Simulation summary

We ran DFT-HSE06 on Si on C's site near the interface of SiO2 on 4H-SiC(11-20) (0.5 Å into the 4H-SiC from interface 1, at a site bonded to 4 Si) (remark: one site in one model) and found that its net spin moment of the cell at charge 0 is 0.00 μB, its distance from the Si atom to its nearest bonded neighbour, Si, charge state 0 is 2.176 Å and its IAO charge of the Si atom, charge state 0 is -0.37 e.